Computed values

formula	space group	functional	mean interband ε2 from 800 to 2500 nm
Y4PdS3	Cmmm	r2SCAN	25